When Ti substituting for Sn in tetragonal rutile SnO$_{2}$ (charge +1, spin 1/2, about C2v symmetry, nucleus: Sn with 6 O at 2.02 to 2.20 Å, 2.2 Å from the atom with the most spin, mean of 2 alike) is calculated with DD-PBE0 on HSE06 geometries (remark: the isotropic part lacks core polarization), the isotropic ¹¹⁹Sn hyperfine coupling a is 109 MHz and the axial ¹¹⁹Sn hyperfine coupling b (A∥ = a + 2b) is 5.92 MHz.